First-principles data

Task: estimate the ωB97M-V with measured sublimation enthalpies result for the reaction RuCp2(g) + 1/3 (CH3)3CNH2(g) → Ru(s) + 2 CpH(g) + 1/3 CH3CCH(g) + 1/3 HCN(g) (remark: this method missed its lab check).
Answer: ΔH_rxn(298 K) 1.72 eV

Q: What does CCSD(T) with measured sublimation enthalpies give for the reaction Mo(CH2CHCH2)Cp(CO)2(g) + 4 HCHO(g) → Mo(s) + 4 C2H2(g) + 6 CO(g) + 5 H2(g)?
A: The ΔH_rxn(298 K) is 8.56 eV.

Task: estimate the ωB97M(2) with measured sublimation enthalpies result for the reaction Ir(C2H4)2(acac)(g) + 7 HCOOH(g) → Ir(s) + 16 CO(g) + 29/2 H2(g) (acac: acetylacetonate) (remark: the same calculation in ωB97M-V missed its lab check).
Answer: ΔH_rxn(298 K) 12.49 eV

Q: What does ωB97M(2) with measured sublimation enthalpies give for the overall ALD reaction RhF6(g) + 3 HCOOH(g) → Rh(s) + 3 CO2(g) + 6 HF(g) (remark: the same calculation in ωB97M-V missed its lab check)?
A: The ΔH_rxn(298 K) is -10.19 eV.